Computed values

Within r2SCAN+rVV10, LuOBr (space group P4/nmm) is found to have a bulk elastic modulus of 43 GPa.